We ran HSE06 on r2SCAN+rVV10 geometries on rutile TiO2 with 4 interstitial H and 1 Ti vacancy in 16 formula units (lowest-energy configuration found, relaxed to zero stress, space group C2/m) (remark: not checked against measurements) and found that its computed band gap is 3.5 eV.
When a C atom (in a molecule with no bond to the surface; bonded to 3 H and N; one of 6 alike) of intact adsorbed HfCp(NMe2)3 on (101)-oriented α-cristobalite SiO2 with a single-silanol surface concentration of 4.9 × 10¹⁴ cm⁻² (adsorption density 0.61 nm⁻²) is calculated with PBEsol ΔSCF on r2SCAN+rVV10 geometries (remark: not checked against measurements), the core-level C 1s binding-energy shift (relative to C bonded to 3 H and N in gaseous HfCp(NMe2)3) is 0.64 eV.
When Mo(NH)(OH)* → MoO(NH)* + H* on the Mo/N-terminated β-Mo2N(001) surface is calculated with RPBE//rev-vdW-DF2 (remark: this method puts whole depositions too far uphill), the reaction energy (each species adsorbed separately) is -0.59 eV.
We ran rev-vdW-DF2 on an 8-layer stack of H-MoTe2 in AbA BcB CaC AbA BcB CaC AbA BcB stacking (site letters run upward through the stack, cations lowercase and anions uppercase) (remark: not checked against measurements) and found that its spacing between the facing atomic planes of layers 7 and 8 (from the bottom) is 3.443 Å.
We ran r2SCAN on the (Si_Ga + V_As) complex in gallium arsenide (total magnetic moment 1 μB for q = +1 and 0 μB for q = 0) (remark: one charge is never the lowest (negative U); such values missed their lab check) and found that its relaxation energy (charge +1, from the geometry of charge 0) is 0.21 eV, its Huang Rhys factor (charge +1, from the geometry of charge 0) is 13, its effective phonon energy (charge +1, along the +1/0 configuration coordinate) is 15 meV, its relaxation energy (charge 0, from the geometry of charge +1) is 0.28 eV, its Huang Rhys factor (charge 0, from the geometry of charge +1) is 15 and its effective phonon energy (charge 0, along the +1/0 configuration coordinate) is 18 meV.
We ran ωB97M-V/SMD//B3LYP-D4 with no outer waters on [ZrF(H2O)7]³⁺(aq) (dodecahedral, S = 0) and found that its HOMO energy is -12.962 eV, its LUMO energy (may be a diffuse state) is 0.233 eV, its continuum solvation energy is -1958.4 kJ/mol and its dipole moment (about the center of mass) is 14.78 D.
We ran PBEsol on the band of the Ge-O stretch of O bonded to Ge and Mo (mixed with the skeletal bend at Mo bonded to Cl and three O; one mode per cell) at the reacting site after the step O-H* + MoO2Cl2 → O-MoO2Cl* + HCl on 2×1-reconstructed (100) face of germanium with each row consisting of identically oriented OH–Ge–Ge–H dimers (cell covering 1.3 square nanometres) (remark: the product may have lower forms) and found that its harmonic wavenumber is 449 cm-1.
We ran ωB97M-V with measured sublimation enthalpies and rev-vdW-DF2's formation energy of the solid on the reaction Mo((CH3)3CN)2(N(CH3)2)2(g) + 2 SiCl4(g) + 5 H2(g) → MoSi2(s) + 2 CH3C(CH2)CH3(g) + 2 CH3NCH2(g) + 8 HCl(g) + 2 NH3(g) (remark: this method missed its lab check) and found that its reaction enthalpy at 298 K is 5.19 eV.
We ran HSE06 on an O vacancy holding one H (charge 0; as H on metal; the missing O was bonded to 1 In and 2 Ga; nearest metals In at 1.5 Å, Ga at 1.8 Å, Zn at 2.3 Å, Ga at 2.8 Å and Zn at 3.7 Å) in amorphous In-Ga-Zn oxide (In:Ga:Zn = 1:2:1) (remark: not checked against measurements; a learned potential made the glass) and found that its energy relative to the mean of the two neighbouring charge states (positive if this form is never stable) is 1.96 eV.
We ran rev-vdW-DF2 on a single HfS2 sheet placed on a single polar sheet of CuInP2S6 (√3×√3-on-1×1 heterostructure, rotation angle θ = 30°, misfit strain in the polar layer, which is polarized away from the HfS2 on its Cu-free side) (remark: not checked against measurements) and found that its valence band offset (HfS2's edge minus the polar layer's) is 0.062 eV, its valence band edge of HfS2 relative to the vacuum below the polar layer is -6.068 eV, its conduction band offset (HfS2's edge minus the polar layer's) is -0.141 eV and its conduction band edge of HfS2 relative to the vacuum below the polar layer is -4.894 eV.
We ran r2SCAN+rVV10 on the reaction RuCpEt(CO)2 → Ru(C5H5)Et(CO)* + CO* (RuCpEt(CO)2 = dicarbonyl(cyclopentadienyl)(ethyl)ruthenium) at a full inhibitor layer of acetylacetone (enol) (bound by Hacac → C5H7O2* + ½ H2; 2.5 per nm²), less one molecule per cell, on clean (0001) surface of ruthenium (cell footprint 1.57 nm²) (remark: not checked against measurements; the top may be a constrained point on the way into the layer) and found that its transition-state energy (relative to the separated reactants) is -0.38 eV and its shift of the transition-state energy by the inhibitor (inhibited less uninhibited surface, each at its best site) is 2.79 eV.
When an ordered monolayer of the sulfonic acid C4H10O3S (R-SO3H → RSO3* + H*, R = butyl, H* on a surface anion) on bare (111) surface of Cu2O (packing density 4.84 molecules/nm², 3 per supercell) is calculated with BEEF-vdW on rev-vdW-DF2 geometries (remark: not checked against measurements; a non-stoichiometric surface may be more stable; not every molecule is bonded to the surface; protons moved, so the layer isn't quite the equation's product; includes a rearrangement of the surface), the reaction energy per molecule (from the uncoated surface and the gas, negative if favourable) is -1.52 eV.
When the (F_i + H_i) complex in monoclinic hafnium oxide (charge +1, spin 1/2, about C1 symmetry, nucleus: Hf with 7 O at 2.05 to 2.24 Å, 3.06 Å from the atom with the most spin) is calculated with DD-PBE0 on HSE06 geometries (remark: the isotropic part lacks core polarization), the isotropic ¹⁷⁷Hf hyperfine coupling a is -6.13 MHz and the axial ¹⁷⁷Hf hyperfine coupling b (A∥ = a + 2b) is -0.18 MHz.
We ran r2SCAN on an O atom (bonded to 2 In and 1 Ga at 1.83 to 2.12 Å) in a-InGaZnO4 (cooling rate 3 K/ps) (quenched sample no. 5, free of defects) (remark: such values missed their lab check; a learned potential made the glass) and found that its quadrupole coupling C_Q of ¹⁷O is 3.90 MHz and its field-gradient asymmetry η is 0.37.
When SiCl2 adsorbed on Si-terminated IrSi(011) (axes b < a < c) is calculated with r2SCAN+rVV10//rev-vdW-DF2 (remark: the same calculation in rev-vdW-DF2 missed its lab check; some starts fell apart, so it may be short-lived), the adsorption energy (negative if bound) is -3.56 eV and the formation energy (against HCl(g), SiH4(g) and H2(g)) is -3.47 eV.
When one P atom on free-standing monolayer h-BN with a single B vacancy is calculated with rev-vdW-DF2 on r2SCAN+rVV10 geometries (remark: barely checked against measurements), the binding energy (at its deepest site, against the free atom, positive if bound) is 10.77 eV and the energy relative to an adatom on the pristine sheet (at its deepest site) is -10.61 eV.